First-principles data

DFT-PBEsol predicts that hafnium zirconium nitride (Hf₆Zr₂N) (space group Fm3̄m, #225) (remark: without LO-TO splitting) has a top optical phonon of 491 cm⁻¹.